Compound, System, Theory, Remark, Result
clean Co(0001) surface, "surface Co atom (bonded to 9 Co, and to Cl of the adsorbate; 0.1 Å above the adsorbate-free surface's top heavy atom; one of 4 alike) beside intact adsorbed MoOCl4, coverage = 1.19/nm2", r2SCAN ΔSCF on r2SCAN+rVV10 geometries, "its lab check passed, but had no case like this; its calibration, in a metal, may not carry over; at best metastable, as a reacted form is lower; about the mean of a spin-split line", "E_B(Co 2p3/2) (E_F = 0, calibrated to one experimental line) 778.28 eV"
"bare CoSi2(111), ending in a Si-Co-Si trilayer", "surface Co atom (bonded to 7 Si, and to Ni of the adsorbate; 0.5 Å below the adsorbate-free surface's top heavy atom) beside intact adsorbed NiCp2, coverage 0.91 per nm²", r2SCAN ΔSCF on r2SCAN+rVV10 geometries, "its lab check passed, but had no case like this; partly dissociated, with a bond stretched by over 18%; its calibration, in a metal, may not carry over", "E_B(Co 2p3/2) (E_F = 0, calibrated to one experimental line) 778.28 eV"
OH-terminated m-ZrO₂(1̄11) (4.5 bridging OH nm⁻²), "Co atom (in C12H10Co2O6; bonded to 4 C and Co, and to O of the surface) of reacted dicobalt hexacarbonyl tert-butylacetylene (rearranged), coverage = 0.75/nm2", HSE06 ΔSCF on r2SCAN+rVV10 geometries, "its lab check passed, but had no case like this; its calibration, in a metal, may not carry over; other products may be lower; less sure for a transition metal in a compound", binding energy E_b of the cobalt 2p3/2 level with respect to the vacuum level of the surface without adsorbates (calibrated to one measured line) 786.14 eV